First-principles data

orthorhombic Pb2ZrTiO6 (PZT 50/50) [Pmm2, #25] by DFT (PBE) => E_f -2.4 eV atom⁻¹
orthorhombic CO8Si3 [Fmm2, #42] by r2SCAN meta-GGA => E_f -2.4 eV atom⁻¹
cubic AlBr6Cs2Cu [Fm-3m, #225] by r2SCAN meta-GGA => E_f -1.5 eV atom⁻¹
cadmium chromium selenide spinel by DFT (PBEsol) => E_f -0.5 eV atom⁻¹
HfZrF8 [C222] by DFT-LDA => E_f -4.1 eV atom⁻¹
monoclinic Hf2N7Ta5 [C2/m, #12] by DFT (PBE) => E_f -1.1 eV atom⁻¹
Ga4PAs3 [Cm] by DFT (PBE) => E_f -0.4 eV atom⁻¹
NbPI [P-6m2] by rev-vdW-DF2 => E_f -0.3 eV atom⁻¹